Computed values

1. ordered CdS0.25Se0.75 (No. 8): MACE-MPA-0 (machine-learned potential) volume 29.2 Å³ per atom
2. ferroelectric LiTaO3 (R3c), +1.5% uniaxial strain along [11-20], other dimensions held: DFT (PBE) (remark: without LO-TO splitting) maximum zone-center phonon frequency (no LO-TO splitting) 879 cm-1
3. scandium indium aluminum nitride ScInAlN3 (No. 156): hybrid DFT (HSE06) calculated min. direct gap 3.582 eV
4. ordered Ta0.5Nb0.5N (No. 156): MACE-MPA-0 (machine-learned potential) elastic tensor component C44 42.01 GPa
5. AgAl5Se8 (F-43m), -4.5% biaxial strain in the (001) plane, other dimensions held: MACE-MPA-0+D3(BJ) (machine-learned potential) strain energy 49.13 meV per atom, direction-averaged in-plane stress σ_ip (positive for tension) -9.044 GPa
6. strontium lanthanum iron oxide Sr2LaFe4O8 (No. 65): PBE+U highest spin magnetic moment among all atomic sites 4.060 μB
7. Fe-Co-Ni compound Fe3CoNi8 (No. 10), +1.5% (010) biaxial strain: DFT (LDA) unit-cell edge length a 4.953 Å, b-axis lattice constant 3.373 Å, cell length c 7.808 Å, D_calc 9.310 g/cc, average nearest-neighbour interatomic distance 2.421 Å, minimum first-shell coordination distance d_min of Ni 2.421 Å
8. h-BN (P63/mmc): DFT (LDA) (remark: doubtful) harmonic mean of the directional hole effective masses 0.899 m0
9. cubic MoF6: DFT (r2SCAN) (remark: doubtful) CBM effective mass 7.96 m0
10. CsKFCl (No. 123): PET-MAD-S 1.6 (machine-learned potential) lowest optical phonon frequency at Γ (imaginary shown as negative) -111.1 cm-1
11. TiTaNbRu3 (Pmm2), -2.25% biaxial strain in the (001) plane: DFT (PBEsol) volume 14.8 Å³ per atom
12. lithium gold nitride LiAu2N (No. 123): MACE-MPA-0 (machine-learned potential) K_0 63 GPa
13. ScB7N8 (No. 8), uniaxial [010] strain of +2%: SevenNet-0+D3(BJ) (machine-learned potential) volume 9.4 Å³ per atom
14. L12 Pt3In (No. 221): DFT (PBE) orientation-averaged ρλ product 9.797 10⁻¹⁶ Ω m², polycrystalline Poisson's ratio ν (Hill average) 0.352, polycrystalline longitudinal sound velocity 4.023 km/s, S-wave velocity of the polycrystalline material 1.921 km/s, Debye temperature Θ_D from the average sound velocity 252.2 K; vs experiment: Debye temperature = 272 K (Cu3Au type, calorimetric, extrapolated to 0 K)
15. GeBi2Se2Te2 (No. 119): LAK (remark: doubtful: it includes the strain energy of another functional's geometry) enthalpy of formation 0.03 eV per atom
16. hafnium telluride HfTe2 (No. 164), at 6 GPa: DFT (LDA) calculated E_g 0.00 eV